DFT results

an In dangling bond (backed by two As and one O) near the interface of HfO2 on In-terminated InAs(001), 0.3 Å into the InAs from interface 1, the upper cation-terminated (001) face of InAs against HfO2, total charge +1, reaction: In-H + H in a bond of the channel → bare In + H2; HSE06 hybrid DFT (remark: one path at one site in one model; the bonds that change differ from those named; not checked against measurements); E_IS relative to isolated DB⁰ + H2(g) + h⁺ at the InAs VBM: -0.73 eV; transition state (TS) energy with the zero set at the non-interacting neutral dangling bond, gas-phase H2 and InAs valence-band-edge hole: 0.07 eV; relative energy of the final state (zero = isolated neutral dangling bond + H2 gas + hole at E_V of InAs): -0.84 eV